Computed values

Calculations on Rh3GeB [P4/mbm] with r2SCAN yield an electronic DOS at the Fermi energy of 0.18 per eV per atom.
With r2SCAN, we obtain for ZnIn3 [No. 123] a volume-specific absorption cross-section σ_abs/V of a small sphere in H₂O (400–700 nm) of 2.7 μm²/μm³ and a volume-specific absorption cross-section σ_abs/V of a small sphere in H₂O (700–1350 nm) of 0.75 μm²/μm³.
Calculations on Ag3PO4 [No. 121] with r2SCAN yield a crystallographic density D_x of 6.07 g/cm³. As measured, Ag3PO4 (P-43n) has a density of 6.37 g/cm³.
Calculations on Hf6BAs2 [No. 189] with r2SCAN yield an arsenic 4p occupation number per atom of 3.7 and an occupied As 4p band centre relative to E_F of -4.47 eV.